r²SCAN+rVV10 gives the (100) surface of ZrIrAs in Imm2 (6.2 Å film) (remark: doubtful: it includes the strain energy of another functional's geometry) a surface energy σ of 1.96 J m-2.
r²SCAN+D4 gives the (110) surface of ZnSiSb2 in I-42d (6.4 Å film) a surface energy σ of 0.72 J m-2.
LDA gives CuSn₂(001) in Pnma (5.9 Å film) a surface energy σ of 0.52 J m-2.
HSE06 predicts that Zr₂ZnN(001) in Cmcm (8.8 Å film) (remark: doubtful: it includes the strain energy of another functional's geometry) has a surface energy σ of 1.69 J m-2.
HSE06 predicts that Rh₅Cu(110) in C2/m (10.2 Å film) (remark: doubtful: it includes the strain energy of another functional's geometry) has a surface energy σ of 2.45 J m-2.
r2SCAN gives GaAlSe₃(112̄0) in R3c (12.9 Å film) (remark: doubtful: it includes the strain energy of another functional's geometry) a surface energy σ of 0.26 J m-2.
PBEsol predicts that orthorhombic AgAlO₂(100) (13.4 Å film) has a surface energy σ of 1.16 J m-2.
PET-MAD-S 1.6+D3(BJ) (machine-learned potential) gives KHgSe(001) in C2/m (14.5 Å film) a surface energy σ of 0.26 J m-2.
HISS+SOC predicts that Ca₄SnP(101) in P4/mmm (12.3 Å film) (remark: doubtful: it includes the strain energy of another functional's geometry) has a surface energy σ of 0.50 J m-2.
LDA gives the (0001) surface of RuNi2Cu2 in R-3m (10.2 Å film) (remark: doubtful: it includes the strain energy of another functional's geometry) a surface energy σ of 1.74 J m-2.
LDA predicts that ordered Hf₀.₅Ti₀.₅S₂(100) in P2₁ (17.4 Å film) (remark: doubtful: it includes the strain energy of another functional's geometry) has a surface energy σ of 0.74 J m-2.
mBEEF gives Nb₂CrRu(110) in P4/mmm (8.7 Å film) (remark: doubtful: it includes the strain energy of another functional's geometry) a surface energy σ of 2.72 J m-2.
r2SCAN predicts that ScPdIn₂(110) in C2/m (11.2 Å film) has a surface energy σ of 1.08 J m-2.
PBEsol gives CrB-type ScSi(100) (5.9 Å film) a surface energy σ of 2.03 J m-2.
r2SCAN predicts that L12 CrPt₃(311) in Pm3̄m (7.0 Å film) (remark: doubtful: it includes the strain energy of another functional's geometry) has a surface energy σ of 2.21 J m-2.
PET-OMAD-S (machine-learned potential) predicts that the (110) surface of Ag2GeSiS4 in Pmn21 (10.3 Å film) has a surface energy σ of 0.17 J m-2.